DFT results

Compound	Case	Method	Remark	Removal energy (at the easiest site found, with any ligands taken from the surface) [eV]
partially Cl-substituted Si(100)-(2×1):H (one H per dimer atom, 0.8 H nm⁻² exchanged for Cl)	removal of one surface atom as SiCl(g), 1.18 nm² slab cell	rev-vdW-DF2//r2SCAN+rVV10	not checked against measurements; an upper bound	5.87